## HZO (Pc), S dopant on an O site, polar orthorhombic phase, Hf and Zr in alternate (001) planes, charge +1, spin 1/2, on the O site with 2 Hf and 1 Zr at a mean 2.11 Å, about C1 symmetry, nucleus: O with 2 Zr at 2.14 to 2.28 Å and 2 Hf at 2.15 to 2.30 Å, 2.75 Å from the atom with the most spin
DD-PBE0 on HSE06 geometries results
remark: this charge is never the stable one
¹⁷O isotropic hyperfine coupling constant: -16.0 MHz
anisotropic part b of the ¹⁷O hyperfine interaction (A∥ = a<sub>iso</sub> + 2b): -9.26 MHz
C<sub>Q</sub>(¹⁷O): 1.05 MHz
local spin population from Voronoi analysis: 0.057 electrons